Simulation summary

V2Ni8Ge [C2/m] by r2SCAN → V 3d electron count per atom (filled states) 3.9, centroid of the occupied V 3d PDOS (EF = 0) -2.60 eV, Ni 3d electron count per atom (filled states) 8.8, centroid of the occupied Ni 3d PDOS (EF = 0) -2.26 eV, Ge 4s electron count per atom (filled states) 1.5, centroid of the occupied Ge 4s PDOS (EF = 0) -9.93 eV
cubic Ce6 Co1 Pu1 Tl2 [Fm-3m] by r2SCAN → Ce 5d electron count per atom (filled states) 2.4, centroid of the occupied Ce 5d PDOS (EF = 0) -1.58 eV, Ce 4f electron count per atom (filled states) 1.1, centroid of the occupied Ce 4f PDOS (EF = 0) -0.73 eV, Pu 6d electron count per atom (filled states) 2.1, centroid of the occupied Pu 6d PDOS (EF = 0) -2.01 eV
tetragonal Cu2 La5 Pt1 [I4/mcm] by r2SCAN → plasma frequency 1.87 eV, vF,rms 2.24 ×10⁵ m/s, ρ0 × λ 34.4 ×10⁻¹⁶ Ω m², ħω_p,min 1.83 eV, maximum Drude plasma frequency 1.90 eV, ρ × λ (best axis) 33.7 ×10⁻¹⁶ Ω m²
hexagonal Al3 Pd1 Si2 Zr3 [P-62m] by r2SCAN → average atomic basin volume of zirconium from Bader analysis 15.0 Å³, average atomic basin volume of palladium from Bader analysis 28.1 Å³, average atomic basin volume of aluminum from Bader analysis 9.4 Å³, average atomic basin volume of silicon from Bader analysis 25.7 Å³
orthorhombic H6 Mg3 Pt1 [Cmc21] by r2SCAN → energy separation ΔE to the next valence band 0.00 eV
orthorhombic La3 Si5 [Cmcm] by r2SCAN → optical dielectric constant (real part, 633 nm) 4.0, imaginary part of the relative permittivity at 633 nm 16
monoclinic Cs1 Np1 Se3 Sn1 [P21/m] by r2SCAN+rVV10 → calculated minimum direct energy gap 0.41 eV, calculated band gap including spin-orbit coupling 0.20 eV
tetragonal Co1 Zn1 Zr4 [P4/mcc] by r2SCAN → Co–Co nearest-neighbor distance 2.67 Å, Zn–Zn nearest-neighbor distance 2.67 Å, distance between the nearest zirconium and cobalt atoms 2.71 Å
tetragonal Al1 In1 Y2 [P4/mmm] by r2SCAN → shear modulus μ 29.4 GPa, Young's modulus of elasticity 76.4 GPa, Poisson coefficient 0.30, mass density 5.31 g/cm3, B 63.9 GPa, universal elastic anisotropy (AU) 4.9
monoclinic C18H12CoN2S2 [P21/c] by r2SCAN+rVV10 → mh* along a 0.92 mₑ
orthorhombic Ag5 Bi1 Te4 [Pmmn] by r2SCAN+rVV10 shifted to the HSE06 gap → refractive index n (λ → ∞) 4.12, ion-clamped dielectric constant 17.0, optical constant n at 589 nm 4.72, double refraction at long wavelengths 0.967, birefringence (λ = 589 nm) 0.660, direct absorption edge (α = 1 μm⁻¹) 0.68 eV
monoclinic Li1 O6 Ru1 Sc2 [P21/c] by r2SCAN shifted to the HSE06 gap → refractive index n (λ → ∞) 2.36, ion-clamped dielectric constant 5.55, optical constant n at 589 nm 2.52, double refraction at long wavelengths 0.089, birefringence (λ = 589 nm) 0.110, direct absorption edge (α = 1 μm⁻¹) 2.69 eV
hexagonal Ga1 Hf1 Pd1 [P63/mmc] by r2SCAN → ΔEf -0.7 eV/atom
BaCo4Sb2O12 [I4/m] by r2SCAN+U → conduction-band density-of-states effective mass 6.0 mₑ, Nc at 300 K 3.6e+20 cm^-3, splitting between the lowest and second-lowest conduction bands 0.00 eV, hole mass 13 mₑ, DOS effective mass m*_DOS (holes) 16 mₑ, 300 K effective density of valence-band states NV 1.6e+21 cm^-3
monoclinic K2 S4 Sr1 Th1 [P2/m] by r2SCAN+rVV10 → elastic constant C11 80.5 GPa, elastic constant C12 23.8 GPa, elastic constant C13 23.3 GPa, elastic constant C22 88.4 GPa, elastic constant C23 24.1 GPa, elastic constant C33 59.4 GPa
monoclinic Ba1 Nb2 O8 Ti1 [C2/m] by r2SCAN → elastic constant C11 55.3 GPa, elastic constant C12 32.6 GPa, elastic constant C13 23.5 GPa, elastic constant C22 142 GPa, elastic constant C23 45.5 GPa, elastic constant C33 94.8 GPa
cubic As1 Ca1 Rh1 [P213] by r2SCAN → ΔEf -1.0 eV/atom
monoclinic Ba2 Br1 Sn1 [C2/m] by r2SCAN+rVV10 → imaginary dielectric function ε2 (interband only) at 0.5 eV 10, imaginary dielectric function ε2 (interband only) at 0.75 eV 7.7, imaginary dielectric function ε2 (interband only) at 1 eV 7.9, imaginary dielectric function ε2 (interband only) at 1.25 eV 9.3, imaginary dielectric function ε2 (interband only) at 1.5 eV 8.8, imaginary dielectric function ε2 (interband only) at 2 eV 8.8
BaAgFeF7 [Cc] by r2SCAN+U → Ag-site Vzz -17.0 ×10²¹ V/m², asymmetry parameter η of the Ag EFG tensor 0.08, Ba-site Vzz -11.5 ×10²¹ V/m², asymmetry parameter η of the Ba EFG tensor 0.40, absolute value of the nuclear quadrupole coupling constant of barium 65.5 MHz, maximum barium nuclear quadrupole resonance (NQR) frequency 33.6 MHz
La2Pd4Pt2Ge [I4/mmm] by r2SCAN → ΔEf -0.9 eV/atom
Ba6RhSn2 [P21/c] by r2SCAN → atomic volume 45 A^3/atom
monoclinic Cu1 Ge2 La2 [C2/m] by r2SCAN → Ge 4s electron count per atom (filled states) 1.4, centroid of the occupied Ge 4s PDOS (EF = 0) -8.47 eV, Ge 4p electron count per atom (filled states) 3.0, centroid of the occupied Ge 4p PDOS (EF = 0) -2.31 eV
tetragonal La1 Pd2 Sc2 [I4/mmm] by r2SCAN → reflectivity for light of wavelength 450 nm 39 %, reflectivity for light of wavelength 550 nm 53 %, reflectivity for light of wavelength 633 nm 56 %, reflectivity for light of wavelength 650 nm 56 %
orthorhombic Ca2 La1 Rh1 [Cmcm] by r2SCAN → calculated band gap Eg 0.0 eV